| compound | case | theory | remark | result |
|---|---|---|---|---|
| bulk BAs (F-43m) in which Ge substitutes for 6.25% of the B (N_Ge = 2.3×10²¹ cm⁻³) | neutral dopants in a periodic supercell, undoped r2SCAN lattice parameters, without SOC | HSE06 on r2SCAN geometries | not checked against measurements | number of free electrons per dopant 1; theoretical band gap of the undoped host 1.825 eV |
| cubic In2O3 (space group Ia-3) in which Se replaces 3.12% of the In atoms (9.5×10²⁰ cm⁻³) | neutral dopants periodically arranged on sites of symmetry 1 with 6-fold oxygen coordination, undoped lattice constants from r2SCAN, SOC omitted | LAK on r2SCAN geometries | not checked against measurements; another form is close in energy, and other methods may prefer it; one dopant per cell can't show mixed charge states | number of free electrons per dopant 1 |